DFT results

Compound & System & Functional & Remark & Result \\
\hline
S at the Cu/TaN coincidence phase boundary, (111) plane of Cu against the N-terminated (0001) plane of WC-type TaN & 1 solute per 0.66 nm², 4:3 surface unit cell match, twist angle 30°, TaN strain -0.6% and -0.6% & RPBE & the same calculation in r2SCAN missed its lab check; an idealized interface, with no sites tried inside the TaN; the fracture surfaces are metastable & Rice-Wang ΔW$_{sep}$ per solute, solute retained on the cleaved TaN surface (< 0 embrittling) -2.35 eV \\
sigma-5 (310)[001] symmetric tilt grain boundary in fcc Ir with Mn impurity & solute coverage of one atom per 0.94 nm² & r²SCAN & only its sign was checked against measurements & Rice-Wang change in work of separation per solute atom, solute left in its as-cleaved position (negative if embrittling) 0.00 eV; change in work of separation per unit area (solute left in its as-cleaved position) 0.00 J m⁻² \\
Mg at the coincidence interface of Rh(111) with Ti-terminated TiN(111) & one solute atom per 1.00 nm², matched at 16:13 surface cells, rotated by 13.9°, TiN strained by -0.4% and -0.4% & RPBE & the same calculation in r2SCAN missed its lab check; an idealized interface, with no sites tried inside the TiN; the conductor would break within itself first & Rice-Wang ΔW$_{sep}$ per solute, solute retained on the cleaved TiN surface (< 0 embrittling) 0.67 eV \\
interstitial N at the metastable form of the coincidence interface of Si-terminated NiSi2(111) with N-terminated TiN(111) & 1 solute per 0.88 nm², 7:12 surface unit cell match, twist angle 10.9°, TiN strain -2.8% and -2.8% & r²SCAN & this method missed its lab check; an idealized interface, with no sites tried inside the TiN; the clean interface may be only metastable; the conductor would break within itself first; the fracture surfaces are metastable & Rice-Wang ΔW$_{sep}$ per solute, solute retained on the cleaved NiSi$_{2}$ surface (< 0 embrittling) -0.26 eV; ΔW$_{sep}$ (solute on the NiSi$_{2}$ fracture surface) -0.05 J m⁻² \\